formula & space group & system & functional & remark & result & experimental value \\
\hline
Zr4Al2CN & No. 162 & - & r²SCAN & - & DOS within ~0.4 eV of EF 0.336 states/eV per atom & - \\
MnCuAlSn & No. 99 & +3.6% biaxial strain in the (001) plane & r²SCAN & - & DOS within ~0.4 eV of EF 0.422 states/eV per atom; maximum site-projected spin moment 3.150 Bohr magnetons & - \\
Ru2Ni6GeSi3 & Pm & - & GGA-PBEsol & - & DOS within ~0.4 eV of EF 0.631 states/eV per atom & - \\
TaSiC2 & P3m1 & - & GGA-PBEsol & - & DOS within ~0.4 eV of EF 0.323 states/eV per atom & - \\
barium ferroniobate (Ba2FeNbO6) & No. 123 & P4/mmm order with 67% unlike pairs & TPSS & - & DOS within ~0.4 eV of EF 0.179 states/eV per atom; spin polarization near EF -42.98 %; maximum site-projected spin moment 3.658 Bohr magnetons & - \\
SbBP2 & P3m1 & - & LDA & - & DOS within ~0.4 eV of EF 0.275 states/eV per atom & - \\
NaGaTe2 & No. 140 & on the lattice of AgGaTe2 & GGA-PBEsol & doubtful & DOS within ~0.4 eV of EF 0.287 states/eV per atom & - \\
W2Mo2SeTe7 & Pm & +4.5% shear strain between [010] and [001] & rVV10 & - & DOS within ~0.4 eV of EF 0.320 states/eV per atom; E_strain 3.279 meV atom⁻¹; σ_shear 0.835 GPa & - \\
Pb3HfNb2O9 & P4/mmm & - & GGA-PBE & - & DOS within ~0.4 eV of EF 0.296 states/eV per atom & - \\
HfMoSi & No. 62 & +4.5% biaxial strain in the (001) plane & LDA & doubtful: the average over energy may be far from the value at the Fermi level itself, and can even change the other way & DOS within ~0.4 eV of EF 0.463 states/eV per atom & - \\
AlWN2 & No. 187 & - & WC & - & DOS within ~0.4 eV of EF 0.351 states/eV per atom & - \\
Chevrel-phase Mo6PbS8 & - & - & LDA & doubtful & DOS within ~0.4 eV of EF 0.472 states/eV per atom & - \\
HgFeAl4O8 & No. 216 & - & r2SCAN+rVV10 & doubtful & DOS within ~0.4 eV of EF 0.202 states/eV per atom; spin polarization near EF -97.67 % & - \\
SrSiP & No. 146 & - & r²SCAN & doubtful: the average over energy may be far from the value at the Fermi level itself, and can even change the other way & DOS within ~0.4 eV of EF 0.366 states/eV per atom & - \\
TeSe & Imma & - & GGA-PBEsol & - & DOS within ~0.4 eV of EF 0.525 states/eV per atom & - \\
Mo3Ni2Si10 & I4/mmm & on the lattice of Co3Ni2Si10 & LAK & - & DOS within ~0.4 eV of EF 0.495 states/eV per atom & - \\
MoCrO4 & No. 35 & +2% uniaxial strain along [100] & GGA-PBEsol & - & DOS within ~0.4 eV of EF 0.310 states/eV per atom; maximum site-projected spin moment 2.374 Bohr magnetons & - \\
monostrontium ruthenate (SrRuO3) & No. 74 & - & r²SCAN & - & DOS within ~0.4 eV of EF 0.274 states/eV per atom; spin polarization near EF -83.77 %; maximum site-projected spin moment 1.126 Bohr magnetons & SrRuO3 (perovskite, Pnma): ordered moment 1.4 μB (for Ru, neutron diffraction) \\
AgAu6Mg5 & No. 156 & on the lattice of AgAu6In5 & GGA-PBEsol & - & DOS within ~0.4 eV of EF 0.331 states/eV per atom & - \\
SrSiSb & No. 146 & at 1.5 GPa & GGA-PBEsol & - & DOS within ~0.4 eV of EF 0.439 states/eV per atom & - \\
Ag5Cu2Al5 & No. 156 & - & TPSS & doubtful & DOS within ~0.4 eV of EF 0.344 states/eV per atom & - \\
Hg4TeO7 & No. 216 & - & LDA & - & DOS within ~0.4 eV of EF 0.281 states/eV per atom & - \\
Ga2PBr & P3m1 & on the lattice of Ga2PCl & MS2 & - & DOS within ~0.4 eV of EF 0.149 states/eV per atom & - \\
Co2NiRuSi8 & No. 25 & - & AM05 & - & DOS within ~0.4 eV of EF 0.366 states/eV per atom & - \\
β-cupric selenide & - & +2.25% uniaxial strain along [001], other dimensions held & PBE+D3(BJ) & - & DOS within ~0.4 eV of EF 0.346 states/eV per atom & - \\
MnTi2O4 & No. 227 & +1% uniaxial strain along [110] & TPSS & - & DOS within ~0.4 eV of EF 0.499 states/eV per atom; spin polarization near EF -48.99 %; maximum site-projected spin moment 4.173 Bohr magnetons & - \\
palladium diselenide (PdSe2) & No. 205 & -0.75% biaxial strain in the (110) plane & r²SCAN & - & DOS within ~0.4 eV of EF 0.563 states/eV per atom; E_strain 0.794 meV atom⁻¹; avg. in-plane stress (+ = tension) -0.776 GPa & - \\
Mo10Ge3Si3 & No. 42 & -0.8% uniaxial strain along [100] & GGA-PBE & - & DOS within ~0.4 eV of EF 0.690 states/eV per atom; E_strain 0.954 meV atom⁻¹; uniaxial stress (+ tensile, − compressive) -2.542 GPa & - \\
PbSi5Ge6 & No. 156 & +1% uniaxial strain along [0001] & RPBE & - & DOS within ~0.4 eV of EF 0.126 states/eV per atom; E_strain 0.619 meV atom⁻¹; uniaxial stress (+ tensile, − compressive) 0.879 GPa & - \\
K3NaCu4Mo4N8 & No. 119 & at 6 GPa & GGA-PBE & - & DOS within ~0.4 eV of EF 0.521 states/eV per atom & - \\
RuCoIrPtSi8 & No. 25 & +2.4% biaxial strain in the (001) plane, other dimensions held & GGA-PBEsol & - & DOS within ~0.4 eV of EF 0.338 states/eV per atom & - \\
WMoN2 & P-3m1 & +3% biaxial strain in the (11-20) plane, other dimensions held & GGA-PBE & - & DOS within ~0.4 eV of EF 0.523 states/eV per atom; E_strain 46.72 meV atom⁻¹; avg. in-plane stress (+ = tension) 23.08 GPa & - \\